First-principles data

| formula | space group | method | remark | result |
|---|---|---|---|---|
| Ba2Sr2In2N | I41/amd | r2SCAN+rVV10 | - | Wulff shape elongation 1; ECS flatness 1.02; dominant facet family's share of the equilibrium crystal shape (ECS) area 23 %; Wulff-shape surface energy Σγ_hkl A_hkl/ΣA_hkl 0.61 J/m²; nanoparticle formation energy (size 5 nm) -0.472 eV atom⁻¹; equilibrium morphology sphericity 0.96 |
| TaSbO4F2 | No. 2 | r2SCAN meta-GGA | - | Wulff shape elongation 1.85; ECS flatness 1.02; dominant facet family's share of the equilibrium crystal shape (ECS) area 39 %; Wulff-shape surface energy Σγ_hkl A_hkl/ΣA_hkl 0.54 J/m²; nanoparticle formation energy (size 5 nm) -2.430 eV atom⁻¹; equilibrium morphology sphericity 0.78 |
| Ni2GeO4 | Pnma | r2SCAN+U | - | Wulff shape elongation 1.06; ECS flatness 1.25; dominant facet family's share of the equilibrium crystal shape (ECS) area 36 %; Wulff-shape surface energy Σγ_hkl A_hkl/ΣA_hkl 1.28 J/m²; nanoparticle formation energy (size 5 nm) -1.429 eV atom⁻¹; equilibrium morphology sphericity 0.92 |
| La3AsTe3 | No. 62 | r2SCAN+rVV10 | - | Wulff shape elongation 1.04; ECS flatness 1.24; dominant facet family's share of the equilibrium crystal shape (ECS) area 22 %; Wulff-shape surface energy Σγ_hkl A_hkl/ΣA_hkl 0.69 J/m²; nanoparticle formation energy (size 5 nm) -1.597 eV atom⁻¹; equilibrium morphology sphericity 0.94 |
| ScTe | P63/mmc | r2SCAN+rVV10 | - | Wulff shape elongation 1.18; ECS flatness 1; dominant facet family's share of the equilibrium crystal shape (ECS) area 54 %; Wulff-shape surface energy Σγ_hkl A_hkl/ΣA_hkl 0.79 J/m²; nanoparticle formation energy (size 5 nm) -1.187 eV atom⁻¹; equilibrium morphology sphericity 0.93 |
| InFeCu2Se4 | No. 121 | r2SCAN+rVV10 | - | Wulff shape elongation 1; ECS flatness 1.28; Wulff-shape surface energy Σγ_hkl A_hkl/ΣA_hkl 0.58 J/m²; nanoparticle formation energy (size 5 nm) -0.311 eV atom⁻¹ |
| Hf20KHTe8 | No. 1 | r2SCAN+rVV10 | - | Wulff shape elongation 1; ECS flatness 5.58; dominant facet family's share of the equilibrium crystal shape (ECS) area 75 %; Wulff-shape surface energy Σγ_hkl A_hkl/ΣA_hkl 0.54 J/m²; nanoparticle formation energy (size 5 nm) -0.336 eV atom⁻¹; equilibrium morphology sphericity 0.58 |
| Hf19C12Te5 | No. 156 | r2SCAN meta-GGA | - | Wulff shape elongation 1; ECS flatness 2.85; dominant facet family's share of the equilibrium crystal shape (ECS) area 61 %; Wulff-shape surface energy Σγ_hkl A_hkl/ΣA_hkl 1.08 J/m²; nanoparticle formation energy (size 5 nm) -0.746 eV atom⁻¹; equilibrium morphology sphericity 0.72 |
| Ta28HgTe4Se4 | P4mm | r2SCAN+rVV10 | - | Wulff shape elongation 1; ECS flatness 10.06; dominant facet family's share of the equilibrium crystal shape (ECS) area 84 %; Wulff-shape surface energy Σγ_hkl A_hkl/ΣA_hkl 0.42 J/m²; equilibrium morphology sphericity 0.44 |
| Nb9Li7O18 | No. 194 | r2SCAN meta-GGA | - | Wulff shape elongation 1; ECS flatness 1.27; dominant facet family's share of the equilibrium crystal shape (ECS) area 32 %; Wulff-shape surface energy Σγ_hkl A_hkl/ΣA_hkl 1.62 J/m²; nanoparticle formation energy (size 5 nm) -2.481 eV atom⁻¹; equilibrium morphology sphericity 0.96 |
| CsB4O6 | No. 167 | r2SCAN meta-GGA | - | Wulff shape elongation 1; ECS flatness 2.75; dominant facet family's share of the equilibrium crystal shape (ECS) area 75 %; Wulff-shape surface energy Σγ_hkl A_hkl/ΣA_hkl 0.21 J/m²; nanoparticle formation energy (size 5 nm) -2.411 eV atom⁻¹; equilibrium morphology sphericity 0.69 |
| Zr4BN2 | No. 63 | r2SCAN meta-GGA | - | Wulff shape elongation 1.05; ECS flatness 1.03; dominant facet family's share of the equilibrium crystal shape (ECS) area 38 %; Wulff-shape surface energy Σγ_hkl A_hkl/ΣA_hkl 2.02 J/m²; nanoparticle formation energy (size 5 nm) -1.108 eV atom⁻¹; equilibrium morphology sphericity 0.92 |
| BiSb | No. 160 | r2SCAN+D4 | - | Wulff shape elongation 1 |
| Al8Zn16La5Ba2Na | No. 47 | r2SCAN+rVV10 | - | Wulff shape elongation 1; ECS flatness 1.38; dominant facet family's share of the equilibrium crystal shape (ECS) area 37 %; Wulff-shape surface energy Σγ_hkl A_hkl/ΣA_hkl 1.01 J/m²; nanoparticle formation energy (size 5 nm) -0.177 eV atom⁻¹; equilibrium morphology sphericity 0.89 |
| Th13O14Te12 | No. 129 | r2SCAN+rVV10 | - | Wulff shape elongation 1; dominant facet family's share of the equilibrium crystal shape (ECS) area 70 %; Wulff-shape surface energy Σγ_hkl A_hkl/ΣA_hkl 0.55 J/m² |
| Hg4Cd30Te | C2/m | r2SCAN+rVV10 | with most of the surface rearranged | Wulff shape elongation 1.05; ECS flatness 1.31; dominant facet family's share of the equilibrium crystal shape (ECS) area 31 %; Wulff-shape surface energy Σγ_hkl A_hkl/ΣA_hkl 0.58 J/m²; nanoparticle formation energy (size 5 nm) 0.127 eV atom⁻¹ |
| V6LiO7 | No. 166 | r2SCAN meta-GGA | - | Wulff shape elongation 1; ECS flatness 1.42; dominant facet family's share of the equilibrium crystal shape (ECS) area 67 %; Wulff-shape surface energy Σγ_hkl A_hkl/ΣA_hkl 1.24 J/m²; nanoparticle formation energy (size 5 nm) -2.186 eV atom⁻¹; equilibrium morphology sphericity 0.84 |
| Ni4SrO8 | No. 166 | r2SCAN+U | - | Wulff shape elongation 1; ECS flatness 1.17; Wulff-shape surface energy Σγ_hkl A_hkl/ΣA_hkl 0.86 J/m²; nanoparticle formation energy (size 5 nm) -1.164 eV atom⁻¹ |
| La5Ni2PtGa2Si3BrF | P3m1 | r2SCAN+rVV10 | - | Wulff shape elongation 1; ECS flatness 3.19; dominant facet family's share of the equilibrium crystal shape (ECS) area 58 %; Wulff-shape surface energy Σγ_hkl A_hkl/ΣA_hkl 0.74 J/m²; nanoparticle formation energy (size 5 nm) -1.137 eV atom⁻¹; equilibrium morphology sphericity 0.75 |
| SnBi4Te7 | No. 164 | rev-vdW-DF2 | - | Wulff shape elongation 1; ECS flatness 2.38; dominant facet family's share of the equilibrium crystal shape (ECS) area 45 %; Wulff-shape surface energy Σγ_hkl A_hkl/ΣA_hkl 0.31 J/m²; nanoparticle formation energy (size 5 nm) -0.143 eV atom⁻¹; equilibrium morphology sphericity 0.82 |
| VMg2O3 | No. 164 | r2SCAN+U | - | Wulff shape elongation 1.02; ECS flatness 1; dominant facet family's share of the equilibrium crystal shape (ECS) area 100 %; Wulff-shape surface energy Σγ_hkl A_hkl/ΣA_hkl 1.19 J/m²; nanoparticle formation energy (size 5 nm) -2.638 eV atom⁻¹; equilibrium morphology sphericity 0.81 |
| Ti3MnO8 | No. 65 | r2SCAN+U | - | Wulff shape elongation 1.64; ECS flatness 1.09; dominant facet family's share of the equilibrium crystal shape (ECS) area 35 %; Wulff-shape surface energy Σγ_hkl A_hkl/ΣA_hkl 1.03 J/m²; nanoparticle formation energy (size 5 nm) -2.826 eV atom⁻¹ |
| Fe3Ir13 | Amm2 | r2SCAN meta-GGA | - | Wulff shape elongation 1; ECS flatness 1; Wulff-shape surface energy Σγ_hkl A_hkl/ΣA_hkl 2.46 J/m²; nanoparticle formation energy (size 5 nm) 0.220 eV atom⁻¹ |
| PdTe5 | No. 10 | r2SCAN+rVV10 | - | Wulff shape elongation 1.07; ECS flatness 1.2; dominant facet family's share of the equilibrium crystal shape (ECS) area 33 %; Wulff-shape surface energy Σγ_hkl A_hkl/ΣA_hkl 0.35 J/m²; nanoparticle formation energy (size 5 nm) -0.063 eV atom⁻¹; equilibrium morphology sphericity 0.90 |